First-principles data

MS-B86bl run on CuAu-type NbIr, (101) surface plane, 6.9 Å slab (remark: doubtful: it includes the strain energy of another functional's geometry) finished: surface energy = 2.62 J/m²
r²SCAN+rVV10 run on NbS₃-I (space group P1̄), Si incorporated on the S sublattice (site 4 of 6), substituted fraction x = 1/24 finished: substitution energy = 2.94 eV
DFT (PBEsol) run on Mg₃IrCu (space group Cmcm), (110) surface plane, 8.6 Å slab finished: work function = 3.47 eV
TASK run on Ba₂Mg₂Sb₂O (space group P6₃/mmc), neutral Mg vacancy, 42-atom supercell (remark: doubtful: the moment doesn't fit the electron count, so bands are partly filled on this k-mesh) finished: net spin moment of the cell = 1.343 μB, largest spin moment on one atom = 0.155 μB
r²SCAN+rVV10 run on Mn₂ZnGa (space group Fm3̄m), (110) surface plane, 8.3 Å slab finished: magnetic moment = 1.94 μB per atom
DFT (r2SCAN) run on Zr₂NiPt (space group Pmc2₁) finished: formation energy = -0.82 eV per atom
EAM (force field) run on Ta₅W₄Al (space group P4/mmm), (110) surface plane, 9.2 Å slab finished: surface energy = 2.04 J/m²
DFT (r2SCAN) run on ScZr₂Co (space group Pnma), (100) surface plane, 6.2 Å slab finished: mean distance to the nearest neighbour = 2.452 Å, distance between the film's outermost nuclei = 4.938 Å, shortest distance between two atoms = 2.369 Å